LAK run on Ge1 O8 Zr3 (Pmmm, orthorhombic), uniaxial strain ε = +1% along [010] finished: electron effective mass = 0.38 m_e
GGA-PBEsol run on Ba1 O6 Pb1 Ti2 (Pmm2, orthorhombic), ε_biax = -1.6% in the (010) plane (remark: doubtful) finished: electron effective mass = 0.66 m_e
GLLB-SC run on SnSi5C6 (P3m1), +1.2% biaxial strain in the (0001) plane finished: electron effective mass = 0.48 m_e
LDA run on pyrochroite MnH2O2 (P-3m1) (remark: not the ground state) finished: electron effective mass = 0.38 m_e
GGA-PBE run on As1 Ba4 Bi2 P1 Zn2 (Cm, monoclinic) finished: electron effective mass = 0.45 m_e
MS2 run on W2Mo2S5Se3, sheet, +1.2% uniaxial strain in its plane, at right angles to a shortest lattice vector finished: electron effective mass = 0.39 m_e
GGA-PBEsol run on Hf1 O8 Ti1 Zr2 (Pm, monoclinic), +1% axial strain along [001] at fixed cross-section finished: electron effective mass = 1.20 m_e
GGA-PBE run on InGaAl2N4 (Pm), +2% biaxial strain in the (001) plane finished: electron effective mass = 0.19 m_e
GGA-PBEsol run on SnGeSi2O8 (Imm2), at 5 GPa finished: electron effective mass = 0.32 m_e
GGA-PBE run on Na2 O6 Ti1 W1 (R3, rhombohedral) finished: electron effective mass = 0.91 m_e
GGA-PBEsol run on Al1 Ga2 In1 O6 (Cm, monoclinic), (001) in-plane biaxial strain of +1.6%, no out-of-plane cell relaxation finished: electron effective mass = 0.24 m_e
GGA-PBEsol run on ordered ZnS0.6Te0.4 (C2, monoclinic), uniaxial strain ε = +2% along [010] finished: electron effective mass = 0.12 m_e
LDA run on Pb1 S2 Zn1 (R3m, rhombohedral) finished: electron effective mass = 0.45 m_e
rVV10 run on cubic calcium hafnate, at 4 GPa finished: electron effective mass = 0.48 m_e
GGA-PBEsol run on cubic barium titanate (Pm-3m, cubic), uniaxial strain ε = +1% along [001] finished: electron effective mass = 0.55 m_e [measured: BaTiO3 (P4mm): electron mass = 6.5 m_e (n-type)]
GGA-PBEsol run on Hf1 O6 Pb2 Sn1 (P4/mmm, tetragonal) finished: electron effective mass = 0.30 m_e
GGA-PBE run on Cu2 K1 Li1 Te2 (P-3m1, trigonal) finished: electron effective mass = 0.16 m_e
PBEsol+D3(BJ) run on Sb2Se3 (antimony selenide) (Pnma, orthorhombic) (remark: doubtful: the k-points may have missed a band edge, or a crossing of bands) finished: electron effective mass = 0.50 m_e [measured: electron mass = 2.2 m_e]
PBE+D3(BJ) run on SiC3 (Imm2), +3% uniaxial strain along [100], other dimensions held (remark: doubtful) finished: electron effective mass = 0.42 m_e
GGA-PBEsol run on ordered Hf0.25Zr0.75O2 (Cmmm, orthorhombic), at 6 GPa finished: electron effective mass = 0.76 m_e
vdW-DF-cx run on calcite-type ScBO3 (R-3c), +2.4% shear strain between [0001] and [1-100] (remark: doubtful) finished: electron effective mass = 1.37 m_e
revPBE run on InB2N3 (Amm2) finished: electron effective mass = 0.45 m_e
r²SCAN run on NaBiCl4, sheet finished: electron effective mass = 0.60 m_e
GGA-PBEsol run on Ga2Al2SbAs3 (Fmm2) finished: electron effective mass = 0.13 m_e